Calculated properties

a-Si₃N₄ slab terminated by NH₂ (4.3 nm⁻²) and NH (4.3 nm⁻²), reaction C2H3O2* + H* → CH4 + CO2* at a full inhibitor layer of acetic acid (bound by AcOH + NH2* → C2H3O2* + NH3; 4.3 per nm²), 1.16 nm² cell; transition-state theory on ωB97M-V//r²SCAN+rVV10 (remark: r2SCAN+rVV10 missed its lab check on layers' densities and losses; its edge-sharing tetrahedra may be unusually reactive; one patch of a glass that a learned potential made; the loss may only thin the layer; the slab has a lower form; with estimated vibrations); common logarithm of the net per-site reaction rate in s⁻¹ at 150 °C, competition from other reactions ignored: -34.6; common logarithm of the net per-site reaction rate in s⁻¹ at 250 °C, competition from other reactions ignored: -25.5; common logarithm of the net per-site reaction rate in s⁻¹ at 350 °C, competition from other reactions ignored: -19.3; common logarithm of the net per-site reaction rate in s⁻¹ at 450 °C, competition from other reactions ignored: -14.8
amorphous Al₂O₃ with 7.2 OH per 100 Å² of surface, reaction MoCl5 → MoCl4* + Cl* at a full inhibitor layer of trichloro(propyl)silane (bound by Si(nPr)Cl3 + H* → SiC3H7Cl2* + HCl; 2.7 per nm²), 1.11 nm² cell, gas at 10 Pa; transition-state theory on optB88-vdW//r²SCAN+rVV10 (remark: not checked against measurements; from a constrained structure, not a true saddle; in the adsorbed product the ligand only bridges to the surface; one patch of a glass that a learned potential made; the product can fall back, so it assumes a further step that takes 1 s; the slab has a lower form; with estimated vibrations); common logarithm of the net per-site reaction rate in s⁻¹ at 250 °C, competition from other reactions ignored: -16.2; common logarithm of the net per-site reaction rate in s⁻¹ at 400 °C, competition from other reactions ignored: -15.7; common logarithm of the net per-site reaction rate in s⁻¹ at 550 °C, competition from other reactions ignored: -15.3
amorphous SiO₂ with 4.1 OH per 100 Å² of surface, reaction HCOOH → O2CH* + H* (by O-H scission, opening one of the surface's Si-O bonds), 1.45 nm² cell, gas at 10 Pa; transition-state theory on r²SCAN+rVV10 (remark: this method missed its lab check on sticking probabilities; a lower path may exist; one patch of a glass that a learned potential made; the product can fall back, so it assumes a further step that takes 1 s; the slab has a lower form; with estimated vibrations); common logarithm of the net per-site reaction rate in s⁻¹ at 150 °C, competition from other reactions ignored: -4.9; common logarithm of the net per-site reaction rate in s⁻¹ at 250 °C, competition from other reactions ignored: -4.5; common logarithm of the net per-site reaction rate in s⁻¹ at 350 °C, competition from other reactions ignored: -5.9; common logarithm of the net per-site reaction rate in s⁻¹ at 450 °C, competition from other reactions ignored: -7.1
amorphous HfO₂ with 6.7 OH per 100 Å² of surface, reaction HfCl4 → HfCl3* + Cl* at a full inhibitor layer of trimethoxy(propyl)silane (bound by Si(nPr)(OMe)3 + H* → SiC5H13O2* + CH4O; 2.5 per nm²), less one molecule per cell,, 1.19 nm² cell, gas at 10 Pa; transition-state theory on optB88-vdW//r²SCAN+rVV10 (remark: not checked against measurements; from a constrained structure, not a true saddle; one patch of a glass that a learned potential made; the product can fall back, so it assumes a further step that takes 1 s; with estimated vibrations); common logarithm of the net per-site reaction rate in s⁻¹ at 150 °C, competition from other reactions ignored: -6.1; common logarithm of the net per-site reaction rate in s⁻¹ at 250 °C, competition from other reactions ignored: -4.8; common logarithm of the net per-site reaction rate in s⁻¹ at 350 °C, competition from other reactions ignored: -4.0
ruthenium (0001) with 100% of its fcc hollows filled by adsorbed H, reaction H2 → H* + H*, 1.01 nm² cell, gas at 10 Pa; transition-state theory on r²SCAN+rVV10 (remark: this method missed its lab check on barriers; assumes that the H is carried off; the product is barely a minimum); common logarithm of the net per-site reaction rate in s⁻¹ at 150 °C, competition from other reactions ignored: -5.4; common logarithm of the net per-site reaction rate in s⁻¹ at 250 °C, competition from other reactions ignored: -3.8; common logarithm of the net per-site reaction rate in s⁻¹ at 350 °C, competition from other reactions ignored: -2.6; common logarithm of the net per-site reaction rate in s⁻¹ at 450 °C, competition from other reactions ignored: -2.1
bare W(110), reaction [C2H3O2]* + MoO2Cl2 → Cl* + [C2H3O2]MoO2Cl* at a full inhibitor layer of acetic acid (bound by AcOH → C2H3O2* + ½ H2; 7.4 per nm²), 1.48 nm² cell, gas at 10 Pa; transition-state theory on rev-vdW-DF2//r²SCAN+rVV10 (remark: not checked against measurements; an unconfirmed saddle; the adsorbed precursor is ionized, so this holds only at about one per cell; the product can fall back, so it assumes a further step that takes 1 s; with estimated vibrations); common logarithm of the net per-site reaction rate in s⁻¹ at 250 °C, competition from other reactions ignored: -22.3; common logarithm of the net per-site reaction rate in s⁻¹ at 400 °C, competition from other reactions ignored: -20.5; common logarithm of the net per-site reaction rate in s⁻¹ at 550 °C, competition from other reactions ignored: -19.3